When gaseous Co(NMe2) (name: (dimethylamido)cobalt) is calculated with B2GP-PLYP-D3(BJ)//ωB97X-D3(BJ) (remark: not checked against measurements), the vertical electron detachment energy of the anion is 1.13 eV. We ran B2GP-PLYP-D3(BJ)//ωB97X-D3(BJ) on gaseous C4H2 (name: butadiyne) (remark: not checked against measurements; the ion is at best metastable) and found that its vertical electron detachment energy of the anion is 0.61 eV. We ran CCSD(T)//ωB97X-D3(BJ) on gaseous ScCl (name: scandium monochloride) (remark: not checked against measurements) and found that its vertical electron detachment energy of the anion is 1.38 eV. When gaseous FCN (name: cyanogen fluoride) is calculated with PBE0-D3(BJ)//ωB97X-D3(BJ) (remark: not checked against measurements), the vertical electron detachment energy of the anion is 2.59 eV. We ran ωB97M-V//ωB97X-D3(BJ) on gaseous BH(OH2) (name: aquahydridoboron) (remark: not checked against measurements; more diffuse functions might bind the anion more) and found that its anion vertical detachment energy (anion consists of loosely bound fragments) is 0.04 eV. When gaseous AlH(OH2) (name: aquahydridoaluminium) is calculated with B2GP-PLYP-D3(BJ)//ωB97X-D3(BJ) (remark: not checked against measurements), the anion vertical detachment energy (anion consists of loosely bound fragments) is 0.53 eV. When gaseous 1,2,4,5-C6H2F4 (name: 1,2,4,5-tetrafluorobenzene) is calculated with r2SCAN-D4//ωB97X-D3(BJ) (remark: not checked against measurements; the ion is at best metastable), the vertical electron detachment energy of the anion is 0.33 eV. When gaseous NiCl (name: nickel monochloride) is calculated with B2GP-PLYP-D3(BJ)//ωB97X-D3(BJ) (remark: not checked against measurements; the double hybrid and the other functionals disagree; a ground state's spin is unsure; not a one-electron transition, so may not be a spectrum's first strong band), the vertical electron detachment energy of the anion is 0.90 eV. When gaseous RuEt (name: ethylruthenium) is calculated with CCSD(T)//ωB97X-D3(BJ) (remark: not checked against measurements), the vertical electron detachment energy of the anion is 0.81 eV. We ran r2SCAN-D4//ωB97X-D3(BJ) on gaseous Ir(C5Me5) (name: (pentamethylcyclopentadienyl)iridium) (remark: not checked against measurements) and found that its vertical electron detachment energy of the anion is 0.99 eV. When gaseous CH2FCl (name: chlorofluoromethane) is calculated with ωB97M-V//ωB97X-D3(BJ) (remark: not checked against measurements; spin-contaminated; not a one-electron transition, so may not be a spectrum's first strong band), the anion vertical detachment energy (anion consists of loosely bound fragments) is 3.92 eV. We ran ωB97M-V//ωB97X-D3(BJ) on gaseous Mo(CO)(PH3) (name: carbonyl(phosphine)molybdenum) (remark: not checked against measurements) and found that its vertical electron detachment energy of the rearranged anion is 2.01 eV. We ran PBE0-D3(BJ)//ωB97X-D3(BJ) on gaseous OsBr4 (name: osmium tetrabromide) (remark: not checked against measurements) and found that its vertical electron detachment energy of the anion is 4.04 eV. We ran B2GP-PLYP-D3(BJ)//ωB97X-D3(BJ) on gaseous BCl2(OEt) (name: dichloro(ethoxy)borane) (remark: not checked against measurements; the ion is at best metastable) and found that its vertical electron detachment energy of the anion is 1.53 eV. We ran r2SCAN-D4//ωB97X-D3(BJ) on gaseous pyridazine (remark: not checked against measurements; more diffuse functions might bind the anion more; the ion is at best metastable) and found that its vertical electron detachment energy of the anion is 0.12 eV. When gaseous Ni(iPr-amd) (name: (N,N'-diisopropylacetamidinato)nickel) is calculated with r2SCAN-D4//ωB97X-D3(BJ) (remark: not checked against measurements; lacks the spin-orbit correction; not a one-electron transition, so may not be a spectrum's first strong band), the vertical electron detachment energy of the rearranged anion is 1.48 eV. When gaseous c-C4F6 (name: hexafluorocyclobutene) is calculated with r2SCAN-D4//ωB97X-D3(BJ) (remark: not checked against measurements), the vertical electron detachment energy of the anion is 2.19 eV. When gaseous SiMe3(NCO) (name: (isocyanato)trimethylsilane) is calculated with ωB97M-V//ωB97X-D3(BJ) (remark: not checked against measurements; the ion is at best metastable), the vertical electron detachment energy of the anion is 1.18 eV. When gaseous Mo(NtBu)2 (name: bis(tert-butylimido)molybdenum) is calculated with r2SCAN-D4//ωB97X-D3(BJ) (remark: not checked against measurements), the vertical electron detachment energy of the anion is 1.69 eV. We ran CCSD(T)//ωB97X-D3(BJ) on gaseous CoCl2(NH2) (name: amidodichlorocobalt) (remark: not checked against measurements; not a one-electron transition, so may not be a spectrum's first strong band) and found that its vertical electron detachment energy of the anion is 3.92 eV. When gaseous BiI (name: bismuth monoiodide) is calculated with B2GP-PLYP-D3(BJ)//ωB97X-D3(BJ) (remark: not checked against measurements; a ground state's spin is unsure; probably a little low, as the bonds to iodine come out too short), the vertical electron detachment energy of the anion is 1.68 eV. When gaseous VI (name: vanadium monoiodide) is calculated with PBE0-D3(BJ)//ωB97X-D3(BJ) (remark: not checked against measurements; a ground state's spin is unsure; probably a little low, as the bonds to iodine come out too short), the vertical electron detachment energy of the anion is 1.10 eV. When gaseous CHClI2 (name: chlorodiiodomethane) is calculated with r2SCAN-D4//ωB97X-D3(BJ) (remark: not checked against measurements; not a one-electron transition, so may not be a spectrum's first strong band), the anion vertical detachment energy (anion consists of loosely bound fragments) is 3.22 eV. When gaseous Cu(acac)(NCMe) (name: (acetonitrile)(acetylacetonato)copper) is calculated with PBE0-D3(BJ)//ωB97X-D3(BJ) (remark: not checked against measurements; the ion is at best metastable), the vertical electron detachment energy of the anion is 1.15 eV.